Computed values

formula, functional, energy relative to the starting structure [eV]
"Si: silicon with 1 B added and 4 Si removed, in charge state −2, structure aeebd2", PBEsol, -0.72